Simulation summary

HSE06+rVV10 on r2SCAN+rVV10 geometries run on single Au atom on free-standing ML 1H-MoS2 with an in-plane S divacancy, both vacancies in the top face at adjacent sites (remark: the same calculation in r2SCAN+rVV10 missed its lab check) finished: E_ads at the most favorable site, referenced to the isolated atom, positive for binding = 3.34 eV, transition-state energy for penetration relative to the free atom = 1.83 eV, lowest-energy-site energy with respect to an adatom on the pristine monolayer = -2.54 eV, transition-state energy for passing through the sheet, relative to an adatom on the pristine sheet = 2.63 eV